Calculated properties

PBEsol gives orthorhombic IrPt2Ni (Pmmm) (remark: without LO-TO splitting) a highest zone-center phonon frequency of 215 cm⁻¹.
SG4 predicts that CaAuH3 (R3m) (remark: without LO-TO splitting) has a highest zone-center phonon frequency of 1705 cm⁻¹.